Within HSE06, Ga₃NSb₂ in No. 119 (at the lattice parameters of In₃NSb₂) is found to have a min. optical phonon freq. at Γ (imag. as negative) of -201.2 1/cm.
Within PBEsol, Na₂SrGeI₆ in No. 146 is found to have a min. optical phonon freq. at Γ (imag. as negative) of 32.60 1/cm, a mean clamped-ion dielectric constant of 4.565, an isotropically averaged refractive index n(λ → ∞) of 2.137 and a n_e − n_o of 0.027.
Within PBEsol, B₆P₂AsSb₃ in No. 156 is found to have a min. optical phonon freq. at Γ (imag. as negative) of 63.04 1/cm.
Within PBEsol, H₄NF-I (external pressure of 12 GPa) is found to have a min. optical phonon freq. at Γ (imag. as negative) of -114.8 1/cm.
Within LDA, Na₂MoF₅ in No. 123 (remark: not the ground state) is found to have a min. optical phonon freq. at Γ (imag. as negative) of -139.3 1/cm.
Within r²SCAN, Ga₇AlAs₇P in No. 160 is found to have a min. optical phonon freq. at Γ (imag. as negative) of 33.44 1/cm.
Within CHGNet 0.3.0 (machine-learned potential), V₂Ni₂PtPd in No. 25 (biaxial ε_∥ = -0.5%, (100) plane) is found to have a min. optical phonon freq. at Γ (imag. as negative) of 35.08 1/cm.
WVO₄ in No. 44 was studied in r²SCAN (remark: doubtful), where its min. optical phonon freq. at Γ (imag. as negative) equals -31.79 1/cm.
Within SG4, MgCu₄In in No. 216 is found to have a min. optical phonon freq. at Γ (imag. as negative) of 96.01 1/cm.
TiTa₂W₅ in No. 139 was studied in PET-OMat-S (machine-learned potential), where its min. optical phonon freq. at Γ (imag. as negative) equals 125.3 1/cm.
CdZn₃Se₄ in No. 115 (biaxial ε_∥ = +1.5%, (110) plane) was studied in PBEsol, where its min. optical phonon freq. at Γ (imag. as negative) equals 43.70 1/cm.
TaZn₇ in No. 225 was studied in PET-OMat-S (machine-learned potential), where its min. optical phonon freq. at Γ (imag. as negative) equals -59.84 1/cm.